Computed values

When CuAsTeSe (space group Pmc2₁, No. 26) is calculated with r²SCAN+rVV10, the volume is 25.0 Å³ per atom.